Computed values

At the HSE06 level, TiZn2Ag4GeS8 (C2) (fixed Ag4Zn2TiGeSe8 cell) shows a theoretical minimum direct energy gap of 2.416 eV. At the HSE06 level, In2BAl2P5 (I-4m2) shows a theoretical minimum direct energy gap of 1.429 eV and a hole eff. mass (directional harmonic avg.) of 0.286 m0. According to HSE06, Ga4B3N6P (R3m) has a theoretical minimum direct energy gap of 1.985 eV. At the PBEsol level, CdAg2SiS2Se2 (C2) (ε_[010] = +1.6%, uniaxial) shows a theoretical minimum direct energy gap of 0.670 eV.